Calculations on the reaction Al(N(CH3)2)2* + CuI* → Al(N(CH3)2)2I* + Cu* on Al/Cu-terminated θ-CuAl2(101) with rev-vdW-DF2 (remark: the surface itself rearranges) yield a transition-state Cu–I bond length for the bond being broken of 2.75 Å, an Al-I separation at the saddle point for the nascent bond of 3.20 Å, an absolute value of the transition-state imaginary frequency, frozen slab of 28 1/cm, a q_Bader(ads) at the TS of -1.11 e and a zero-point energy contribution to the forward activation barrier of 0.00 eV.